* monoclinic PdF2 (palladium(II) fluoride) (P21/c): r²SCAN+rVV10 average electron effective mass 2.10 m_e
* rhombohedral GaAuPd2Sc4 (R-3m): r2SCAN average Sc Bader charge 1.58 e, average Pd Bader charge -1.63 e, average Au Bader charge -1.85 e, average Ga Bader charge -1.21 e